According to TASK, SrCaAuSb (F-43m) (remark: doubtful) has a m_e* of 0.20 m_e.
At the AM05 level, Sr2Mg2Au2Si3Ge (C2) shows a near-Fermi-level density of states (DOS, window half-width ≈ 0.4 eV) of 0.236 states/eV per atom.
According to SCAN, Mg₅SSeTe₃ (#160) (+1.6% uniaxial strain along [0001], other dimensions held) has a calculated smallest valence-to-conduction band gap at the same k-point of 2.127 eV.
According to rMS-RPBEl, Cs₄Au₂SbP (#38) has a volume of 42.5 A^3/atom.
According to r²SCAN+D3(BJ), BaCu₂O₄ (#88) (remark: doubtful) has a m_e* of 8.12 m_e.
According to HISS, Au₂Ga₂S₃Se (#5) has a m_e* of 0.19 m_e.
At the DFT-PBEsol level, LaIrGa5 (P4/mmm) (on the lattice of LaCoGa5) (remark: without LO-TO splitting) shows a highest optical phonon frequency at Γ of 249 cm-1.
At the hybrid DFT (HSE06) level, Hg₄Zn₃Se₂Te₅ (#160) (+0.8% biaxial strain in the (11-20) plane) shows a volume of 31.2 A^3/atom.
According to PBE0, Ag₂BiGaSe₄ (#82) (remark: doubtful: the cell is unstable against strain in DFT) has a C11 of 55.47 GPa, a C12 of 41.11 GPa, a C13 of 42.21 GPa, a C33 of 59.38 GPa and a C44 of -5.12 GPa.
According to PET-OMAD-S (machine-learned potential), Mg₃Zn₄S₅Se₂ (#160) has a volume of 21.5 A^3/atom.
At the MACE-MPA-0 (machine-learned potential) level, In3GaAsSb3 (R3m) shows a volume of 32.9 A^3/atom.
At the DFT (r2SCAN) level, Ti6In2O (P-3m1) (remark: without LO-TO splitting) shows a highest optical phonon frequency at Γ of 454 cm-1.